[GGA-PBEsol] InYSe2 (Cccm, no. 66): formation energy = -1.10 eV/atom
[HSE] CMn2 (P-3m1, no. 164): elastic constant C13 = 35.10 GPa, elastic constant C33 = 248.3 GPa, elastic constant C44 = 51.65 GPa, largest spin moment on one atom = 3.147 μB, Poisson's ratio (Hill average) = 0.224, longitudinal speed of sound in a polycrystal = 6.162 km/s
[HSE] Rb2AgAuH6 (I4/mmm, no. 139): calculated smallest direct gap = 2.509 eV
[MACE-MPA-0 (machine-learned potential)] Ni2Cu7Sn3 (P3m1, no. 156), under an applied pressure of 10 GPa: volume = 13.1 Å³/atom
[MACE-MPA-0 (machine-learned potential)] Hf5RhNi4 (P4/mmm, no. 123): formation energy = -0.52 eV/atom
[HISS] Sr4Ag3Ga (Pmm2, no. 25): density of states within about 0.2 eV of the Fermi level = 0.598 states/eV per atom
[rev-vdW-DF2] Y6Ir4AgAu (I4/mmm, no. 139): density of states within about 0.4 eV of the Fermi level = 0.576 states/eV per atom
[optB86b-vdW] Na4CdZnSn2 (C2/m, no. 12): density of states within about 0.2 eV of the Fermi level = 0.191 states/eV per atom
[r²SCAN] Mg2SiGeP2As2 (C2), C2 order with 50% unlike pairs: volume = 22.6 Å³/atom
[GGA-PBEsol] NaMg2InSe4 (Aem2): energy relative to the I-42m order = 21.11 meV/atom
[TM] Ga2SSe2 (P-3m1, no. 164) (remark: doubtful: it includes the strain energy of another functional's geometry): formation energy = -0.51 eV/atom
[GGA-PBEsol] Mn4Sb2AsP (P-3m1, no. 164): formation energy = -0.09 eV/atom